Simulation summary

Sr4Sn3Ge (Pmm2, orthorhombic) | r2SCAN meta-GGA | a 4.454 Å | unit-cell edge length b 5.030 Å | lattice parameter c 11.94 Å | crystallographic density Dx 4.838 g cm⁻³ | mean nearest-neighbour distance 3.143 Å | Ge–neighbour distance averaged over the 2 closest atoms 2.832 Å
MgInGa4O8 (F-43m, cubic) | HSE06 hybrid DFT | DOS near EF (about ±0.4 eV) 0.083 states/eV per atom
NiWO4 (C2/m, monoclinic) | r2SCAN meta-GGA | formation energy from the elements -1.97 eV/atom; vs experiment: NiWO4 (monoclinic, P2/c): formation enthalpy -1128.8 kJ/mol (298 K)
SrScAs (P4/nmm, tetragonal), neutral V_Sc center, vs. pure elements, 48 atoms/cell | TM (remark: doubtful: it includes the strain energy of another functional's geometry) | formation energy E_f 1.05 eV
Ge3Si2C (P3m1) | PET-OMAD-S (machine-learned potential) | C44 47.57 GPa | Hill-averaged Poisson ratio 0.264 | empirically predicted hardness HV 7.677 GPa | polycrystalline longitudinal sound velocity 6.013 km/s | shear sound speed (polycrystalline) 3.405 km/s | θD from elastic constants 429.7 K
Ag2Cu4Al (R3m, rhombohedral) | rVV10 (remark: doubtful: it includes the strain energy of another functional's geometry) | formation energy from the elements 0.08 eV/atom
Pa3As4 (I-43d, cubic), P_As center, site fraction 1/16 | HSE06 hybrid DFT | DOS near EF (about ±0.4 eV) 0.907 states/eV per atom
RbAuC2 (P4/mmm), Ba substituting for Rb, 1 in 8 | PET-OMat-S (machine-learned potential) | substitutional energy -1.47 eV
(10-10)-oriented Sr2CaAg6 surface (P6/mmm, hexagonal), 7.1-Å-thick slab | SCAN+rVV10 (remark: doubtful: it includes the strain energy of another functional's geometry) | surface energy per unit area 0.88 J m⁻²
Ca2SnSe4 (Pbam, orthorhombic), Sb_Se center (next to 4 Ca and 1 Sn), site fraction 1/16 | HSE06 hybrid DFT | computed E_gap (HOMO-LUMO) 0.000 eV
(110)-oriented Mg2Y3Ag surface (P4/mmm, tetragonal), 5.2-Å-thick slab | BLYP | computed VBM–CBM gap 0.00 eV
Mg4Co (C2/c), (001) surface, 7.8 Å film | HSE06 hybrid DFT | computed VBM–CBM gap 0.00 eV